Calculated properties

compound	space group	system	method	remark	result
A-type La₂O₃	-	Sb_La center, total spin moment of 1 μB in the -1 charge state and 0 μB in the -2 charge state, with a metastable structure in the -1 charge state	HISS	one charge is never the lowest (negative U); such values missed their lab check	emission bandwidth at 0 K for electron capture by a center of charge -1 0.46 eV
initially bare Al(111), then modified (added O: 14.5 per nm²)	-	recoil ejection of Al from the surface, kick along the outward normal to the Al atom, which has 9 Al-Al and 3 Al-O bonds to the surface and lies 0.72 Å below the highest atom, 0.83 nm² cell at 0 K, one trajectory after a recoil of 10.19 eV	r²SCAN molecular dynamics	-	surface-normal KE of Al (t = 6.4 fs) 9.43 eV; surface-normal KE of Al (t = 13.06 fs) 9.04 eV; surface-normal KE of Al (t = 18.69 fs) 8.61 eV; surface-normal KE of Al (t = 25.83 fs) 6.97 eV; surface-normal KE of Al (t = 32.57 fs) 5.23 eV; surface-normal KE of Al (t = 42.06 fs) 3.72 eV
gas-phase ion-pair formation e⁻ + NbCl5(OMe2) → NbCl5⁻ + Me2O⁺ + e⁻	-	-	B2GP-PLYP-D3(BJ)//ωB97X-D3(BJ)	not checked against measurements	reaction threshold energy from thermochemistry at 0 K 7.58 eV
rhombohedral LaAlO₃	-	Nb_La center	DD-RSH-CAM	-	Nb–O nearest-neighbour bond length for charge -1 2.13 Å; distance of the Nb atom from the lattice site, charge -1 0.86 Å
MoC	P6̄m2, hexagonal	silver diffusion by exchange with a vacancy, at a Mo lattice site with a paired Mo vacancy, rich limits bounded by the pure elements or by spontaneously forming vacancies, no competing compounds included	PBEsol on r²SCAN geometries	the same calculation in r2SCAN missed its lab check; diffusion in real samples may be far faster	diffusion activation energy at the equilibrium vacancy concentration under Mo-rich conditions 8.81 eV; diffusion activation energy at the equilibrium vacancy concentration under C-rich conditions 8.36 eV
Ru₂Al₃	I4/mmm, tetragonal	Ti_Al center, lowest of the nonequivalent sites, elemental-reference or zero-vacancy-energy bounds for the rich limits, equilibrium with other compounds disregarded	r²SCAN	not checked against measurements	solution energy of Ti under Ru-rich conditions, relative to bulk Ti -1.76 eV; solution energy of Ti under Al-rich conditions, relative to bulk Ti -0.49 eV
Si2N2O	Cmc21	Ar migration by the interstitial mechanism, path: the lowest for long-range travel along one line, charge 0	r²SCAN	not checked against measurements	E_mig 0.81 eV; migration volume (positive if pressure raises the barrier) 1.5 Å3; strain derivative of the migration barrier for biaxial strain in the (001) plane (tensile positive) -58 meV/%; dE_m/dε (uniaxial stress ∥ [100], tensile ε > 0) 3 meV/%
Nb(110) slab, initially bare, with O surface coverage of 1.1 atoms per square nanometre	-	removal of one surface atom as Nb(g), A = 0.92 nm² per surface cell	rev-vdW-DF2//r²SCAN+rVV10	not checked against measurements; an upper bound	minimum removal energy over the sites sampled, any ligands coming from the surface 8.35 eV
the gas-phase dissociative ionization e⁻ + Ni(OH)(iPr-amd) → Ni(iPr-amd)⁺ + OH + 2 e⁻	-	iPr-amd: N,N'-diisopropylacetamidinato	PBE0-D3(BJ)//ωB97X-D3(BJ)	not checked against measurements	reaction threshold energy from thermochemistry at 0 K 9.97 eV
amorphous Al2O3 on amorphous InGa3Zn2O8	-	added O atom (bonded to 3 Al at 1.80 to 1.91 Å; 2.8 Å into the amorphous Al2O3 from the interface) at interstitial O (charge -2; 2.8 Å into the amorphous Al2O3 from the interface) in a stack	HSE	one small model of the interface; includes a wider rearrangement of the stack	IAO partial charge on O in the ground state -0.94 e
Rh	Fm3̄m, cubic	Cd_Rh center	optB86b-vdW on r²SCAN geometries	not checked against measurements	dissolution energy of Cd, referenced to bulk Cd 0.44 eV
*SiH₂N(CH₃)₂ → *SiHN(CH₃)₂ + *H on the Si/Ti-terminated Ti₅Si₃(0001) facet	-	-	harmonic transition-state theory on RPBE//rev-vdW-DF2	the program warned about an electronic state	log10(kf/s⁻¹) at 200 °C 7.1; log10(kf/s⁻¹) at 300 °C 8.2; log10(kf/s⁻¹) at 400 °C 8.9; log10 of the reverse rate constant in s⁻¹ at 300 °C, per site at unit coverages 2.4
isolated Ir adatom on Ag(111) under 3% biaxial tensile strain	-	-	r²SCAN+rVV10	this method missed its lab check on metal adatoms; functionals disagree on its spin	adatom binding energy relative to the free atom (negative = bound) -3.366 eV
α-cristobalite SiO2(101) with 2.4 OSiMe3 and 2.4 OH per nm²	-	C atom (in C5H5F3O2; bonded to 3 H and C) of reacted trifluoroacetylacetone (enol) (turned into C6H8F3O2 (with CH3 from the slab, on Si)), coverage 0.61 per nm²	HSE06 ΔSCF on r²SCAN+rVV10 geometries	its lab check passed, but had no case like this; one of several forms of this termination; other products may be lower	C 1s binding energy (referenced to the vacuum level of the adsorbate-free surface, calibrated to one measured line) 290.18 eV
the reaction (CH3)2NNH2* → CH3N(CH2)NH2* + H* on Mo(110) precovered with 2.9 (CH3)3CN per nm²	-	1.75 nm² cell	RPBE//rev-vdW-DF2	any barrier to entering the layer is left out	transition-state energy referenced to the vapor-phase reactant 2.01 eV
aqueous cleavage of the Si-Si bond of SiF-Si at a corner of a ten-atom cage cut from silicon and capped with H, as on a (111) face (a cluster model of silicon) by water (helped by NH3)	-	associative pathway, 3 additional explicit waters, etchant concentration 1 mol/L	LC-ωPBE-D3(BJ)/SMD//B3LYP-D4	this method missed its lab check; the change with temperature is unreliable	log10 of the Eyring rate constant per bond (s⁻¹) at 80 °C and 1 M etchant 2.0
an N vacancy with added O near the interface of Al2O3 on Al0.25Ga0.75N(0001)	-	1.5 Å into the Al0.25Ga0.75N from interface 1, the Ga face, (0001), of Al0.25Ga0.75N against Al2O3	HSE	one site in one model; not checked against measurements	binding energy of O relative to a free O atom (positive if bound), charge state 0 before and after binding 7.32 eV; binding energy of O relative to a free O atom (positive if bound), charge state -1 before and after binding 7.10 eV
gallium zinc oxide (amorphous, 1 Ga per 1 Zn)	-	O atom (bonded to 2 Ga and 1 Zn; 3.72 Å from the defect) at an O vacancy (charge +2; the missing O was bonded to 3 Ga; nearest metals Ga at 1.8 Å, Ga at 1.8 Å, Ga at 2.3 Å, Zn at 3.3 Å and Zn at 3.4 Å)	LAK on r²SCAN geometries	such values missed their lab check; a learned potential made the glass; includes a lasting rearrangement of the glass	C_Q (e²qQ/h) of ¹⁷O 4.44 MHz
single Ar atom inserted into amorphous Ru₅₀Ta₅₀	-	in one cell, at the most stable site, with nearby atoms Ta 2.55, Ru 2.63, Ta 2.64, Ta 2.76, Ru 2.89, Ta 2.90, Ta 3.24 Å away	r²SCAN	a most stable site has a host atom moved to another place, and a lower one may have been missed; a learned potential made the glass	q_Bader(Ar) -0.27 e; est. partial vol. of Ar 23.7 Å3; maximum host-atom displacement d_max (found for tantalum) 1.72 Å
hafnium adatom on copper (111)	-	-	r²SCAN+rVV10	-	shortest adatom–Cu bond length at the saddle point of the hop with the lowest activation energy 2.44 Å; transition-state height above the clean surface's topmost atom, for the lowest-barrier hop 1.87 Å; Bader charge at the saddle point of the lowest-barrier hop 1.07 e; magnitude of the Hirshfeld atomic spin population N↑ − N↓ of the adatom at the easiest hop's saddle point 0.63 μ_B
adsorbed Ru(C₂H₅)Cl₃ on Al/Ru-terminated RuAl(110)	-	-	rev-vdW-DF2	-	net Bader charge of the adsorbate -1.41 e; work function change upon adsorption at one adsorbate per 1.01 nm² 0.06 eV; wavenumber of the stiffest harmonic adsorbate mode 3001 cm⁻¹
reaction [Al(C₂H₄NO₂)₂(H₂O)₂]⁺ + C₂H₄NO₂⁻ ⇌ [Al(C₂H₄NO₂)₃] + 2 H₂O in aqueous solution	-	ligand, in any protonation state: glycinate	LC-ωPBE-D3(BJ)/SMD//B3LYP-D4 with no outer waters	the same calculation in ωB97M-V/SMD missed its lab check; the method's mean absolute error on like measurements is 10.4 log units	lg K for complex formation at 25 °C 16.8
α-Al₂O₃	-	Ta_Al center, net charge 0, spin quantum number 1, approx. C3 local symmetry	PBEsol on HSE06 geometries	-	spin population summed over all Al atoms 0.09 electrons; spin population summed over all O atoms 0.57 electrons; spin population summed over all Ta atoms 1.34 electrons
cubic diamond (C)	-	Cl_C center, net magnetization 1 μB (q = +2), 2 μB (q = +1)	r²SCAN	the spin is unsure	generalised configuration coordinate offset ΔQ between the +2 and +1 charge states 1.08 amu^½ Å; maximum atomic displacement between charge states +2 and +1 0.16 Å
GaN	-	(Mg_Ga + Zn_Ga) complex, net magnetization 2 μB (q = 0), 1 μB (q = -1)	r²SCAN	depends on the cell's size; this method missed its lab check	transition level ε(1-/0) measured from the VBM 0.16 eV; transition level ε(1-/0) measured down from the CBM 2.21 eV
Ga₇AlAs₈	F4̄3m, cubic	Auᵢ center, ordered alloy	HSE	-	Au–Ga nearest-neighbour bond length for charge +1 2.45 Å; Au–As nearest-neighbour bond length for charge -1 2.39 Å
Mn in place of Al at the Σ = 9 (221) symmetric tilt grain boundary (tilt axis [11̄0]) in CsCl-type NiAl	-	ground-state solute position, one solute per 0.74 nm² of boundary	r²SCAN	-	smallest Mn-Ni spacing around the Mn solute 2.46 Å; smallest Mn-Al spacing around the Mn solute 2.64 Å; Bader charge of the Mn solute 0.54 e; Hirshfeld spin moment of the Mn solute 3.69 μ_B; Voronoi volume of the Mn solute 13.3 Å3
amorphous form of Ga₂O₃	-	O atom (bonded to 3 Ga; 3.22 Å from the defect) at an O vacancy (charge +2; the missing O was bonded to 4 Ga; nearest metals Ga at 2.1 Å, Ga at 2.2 Å, Ga at 2.3 Å, Ga at 2.5 Å and Ga at 3.4 Å)	r²SCAN	such values missed their lab check; a learned potential made the glass	C_Q (e²qQ/h) of ¹⁷O 5.58 MHz; asymmetry parameter of the nuclear quadrupole interaction 0.46
nitrided SiO₂ on the (0001) and (000-1) faces of 4H-SiC	-	C dangling bond (backed by three Si) with added F (charge 0; 0.2 Å into the 4H-SiC from the interface at the C face (000-1) of 4H-SiC; nearest its centre are C at 0.7 Å, F at 0.7 Å and Si at 2.1 Å) in a stack	PBEsol on HSE06 geometries	atoms' shifts narrowly missed their lab check; one small model of the interface	initial-state O 1s BE shift due to the defect for the atom with the higher of 2 distinct values 2.9 Å from its center -0.05 eV; defect-induced initial-state Si 2p CLS of a single atom at 3.0 Å from the centre of the defect -0.07 eV; defect-induced initial-state N 1s CLS of a single atom at 3.1 Å from the centre of the defect 0.04 eV; defect-induced initial-state C 1s CLS of a single atom at 3.1 Å from the centre of the defect 0.04 eV; defect-induced initial-state Si 2p CLS of a single atom at 3.1 Å from the centre of the defect -0.11 eV; defect-induced initial-state O 1s CLS of a single atom at 3.2 Å from the centre of the defect -0.04 eV
rutile GeO2	P42/mnm	Au on Ge's site, charge 0, spin 1/2, about C2h symmetry, nucleus: Ge with 6 O at 1.82 to 1.93 Å, 2.94 Å from the atom with the most spin, mean of 2 alike	PBEsol on HSE06 geometries	the isotropic part lacks core polarization	isotropic ⁷³Ge hyperfine constant 4.85 MHz; ⁷³Ge axial hyperfine parameter b (defined by A∥ = a + 2b) -0.19 MHz
amorphous In-Ga oxide (In:Ga = 2:1)	-	O atom (neighbours In at 2.07 Å (which has 6 O), In at 2.09 Å (6 O), In at 2.13 Å (6 O)), defect-free, quenched sample 7, 1 eV broadening, energy scale calibrated to ZnO's measured peak	LAK with a full core hole on r²SCAN geometries	not checked against measurements; a learned potential made the glass	O K-edge absorption cross section at the 1st of 2 peaks 0.84 Mb; X-ray absorption cross-section σ at the 2nd of 2 O K-edge peaks 0.49 Mb
Ir(100) slab, initially bare, with N surface coverage of 10.2 atoms per square nanometre	-	removal of one surface atom as Ir(g), A = 1.18 nm² per surface cell	r²SCAN+rVV10	not checked against measurements; a rebuilt layer, which a real surface needn't reach; an upper bound	minimum removal energy over the sites sampled, any ligands coming from the surface 8.64 eV